DFT-PBEsol run on BaO3Ta [Pm-3m] finished: electronic density of states near the Fermi level (within about 0.4 eV) = 0.228 states/eV per atom, modulus of rigidity (Hill average) = 97.06 GPa, Hill-averaged Young's modulus = 250.2 GPa, elastic stiffness c11 = 386.6 GPa, elastic stiffness c12 = 102.5 GPa, elastic stiffness c44 = 74.90 GPa
LDA (VWN) run on AuCu3ScSn [R3m] finished: electronic density of states near the Fermi level (within about 0.4 eV) = 0.535 states/eV per atom
rVV10 run on TaSeS [P2/m] finished: electronic density of states near the Fermi level (within about 0.4 eV) = 0.487 states/eV per atom
optB88-vdW run on Co2FeIr6Zr3 [C2/m] (remark: not the ground state) finished: electronic density of states near the Fermi level (within about 0.4 eV) = 0.955 states/eV per atom, spin polarization near EF = -12.20 %, maximum local spin moment = 1.839 μ_B
rVV10 run on Ge3Se8Te [R-3m], on the lattice of Sn3TeSe8 finished: electronic density of states near the Fermi level (within about 0.4 eV) = 0.590 states/eV per atom
MS-PBEl run on Au4In7Pd [P-43m] finished: electronic density of states near the Fermi level (within about 0.4 eV) = 0.403 states/eV per atom
DFT (r2SCAN) run on V2STe3 [P-3m1] finished: electronic density of states near the Fermi level (within about 0.4 eV) = 0.319 states/eV per atom, spin polarization near EF = 37.01 %, maximum local spin moment = 1.192 μ_B
DFT (r2SCAN) run on RuSi (ruthenium monosilicide) [P4/nmm] finished: electronic density of states near the Fermi level (within about 0.4 eV) = 0.491 states/eV per atom